Computed values

r2SCAN+D3(BJ) predicts that BrDyS [No. 59] has a net magnetization of 1.67 Bohr magnetons per atom.
PBEsol predicts that Mn4C5 [I4/m] has a net magnetization of 0.25 Bohr magnetons per atom.
PBEsol predicts that CsNdS₂ [No. 166] has a net magnetization of 0.75 Bohr magnetons per atom.
PBEsol predicts that Fe₃O₅Sr₂ [No. 65] has a net magnetization of 0.85 Bohr magnetons per atom.
LDA gives Se₂V [No. 160] (at 3 GPa) a net magnetization of 0.11 Bohr magnetons per atom.
r2SCAN+SOC gives Pt₂Se₄Te₂V [No. 12] a net magnetization of 0.20 Bohr magnetons per atom.
r2SCANh gives CsAuMnTe2 [Cmme] (on the lattice of CsAuHgTe2) a net magnetization of 1.00 Bohr magnetons per atom.
HSE06 gives MgMn₂O₃ [No. 71] (remark: not the ground state) a net magnetization of 1.67 Bohr magnetons per atom.